GGA-PBEsol predicts that V12CoPd3 in Fm-3 has a theoretical band gap of 0.00 eV. r²SCAN gives SrMg2Ag2Sn2 in R-3m a density of states within about 0.2 eV of the Fermi level of 0.220 states/eV per atom. HISS gives CrTi2NbN4 in R3m a largest spin moment on one atom of 2.572 μB. r2SCAN+rVV10 predicts that a freestanding sheet of Ti2ZrMoSe8 in C2/m (2-layer-thick film) has a density of states within about 0.2 eV of the Fermi level of 0.272 states/eV per atom, a spin polarisation near the Fermi level of 72.32 % and a largest spin moment on one atom of 1.597 μB. AM05 gives Pt16BiSb in C2/m a density of states within about 0.4 eV of the Fermi level of 1.006 states/eV per atom. r²SCAN gives Bi replacing Ga (BiGa) in MAX-phase Ta2GaC (substitution level 1/8) a lattice constant a of 3.132 Å, a lattice constant c of 13.62 Å, a mean distance from the doped site to its 12 nearest neighbours of 3.017 Å and a change in volume per atom of 2.107 %. DFT-LDA predicts that a freestanding sheet of ordered Cd0.5Hg0.5Te in P21/c (1L nanosheet) has a hole mass (harmonic mean over directions) of 0.601 m_e. r²SCAN predicts that As substituting for N in Ti2ZnN in P63/mmc (1 in 8) has a density of states within about 0.4 eV of the Fermi level of 0.533 states/eV per atom. HSE predicts that the (110) surface of triclinic CuWO4 in P-1 (6.9 Å film) (remark: not the ground state) has a magnetic moment of 0.17 μB/atom. r²SCAN predicts that HfZr2CoNi2Al3 in Amm2 has a density of states within about 0.4 eV of the Fermi level of 0.623 states/eV per atom and an energy of mixing from Zr3CoNi2Al3 and Hf3CoNi2Al3 in the P-62m structure of 0.279 meV/atom. r2SCAN+D3(BJ)-ATM gives the Ca2MgSe3(100) surface in Immm (8.1 Å thin film) an ionization potential of 4.80 eV. WC gives Gd6MoO12 in R-3 a largest spin moment on one atom of 6.869 μB.